Simulation summary

According to DFT-PBEsol, the SnSiO4 (010) surface in Cmmm (d_slab = 6.4 Å) has an EA of 5.93 eV.

According to DFT-PBE, Co_Cu in LaCu2Si2 in I4/mmm (1 out of 10) has a density of electronic states g(E) within roughly 0.4 eV on either side of the Fermi level of 0.367 states/eV per atom.

According to DFT (LDA), rock-salt NbC has a density of electronic states g(E) within roughly 0.4 eV on either side of the Fermi level of 0.352 states/eV per atom.

In the lab, the (110) surface of InP (F-43m) shows an electron affinity of 4.38 eV (single crystal, (110) face, photoelectric threshold minus gap). At the RPBE+D3(BJ) level, the (110) surface of zinc-blende InP in F-43m (12.6 Å film) shows an EA of 4.16 eV.

According to PBE+D3(BJ), Cl substituting for S (next to 3 Nb) in NbMoS4 in P-6m2 (1 in 16) has a substitution energy of -0.73 eV.

At the WC level, the WN (10-10) surface in P6_3mc (d_slab = 5.0 Å) (remark: doubtful: it includes the strain energy of another functional's geometry) shows a specific surface energy of 1.49 J/m².

At the DFT-r2SCAN level, PbCdTeSO6 in Pm (remark: doubtful: it includes the strain energy of another functional's geometry) shows an enthalpy of mixing ΔH_mix from the Pm end members PbCdS2O6 and PbCdTe2O6 of 1.156 meV/atom.

At the DFT-PBEsol level, the trigonal K2GeF6 (10-10) surface (d_slab = 9.7 Å) shows an IP of 7.39 eV.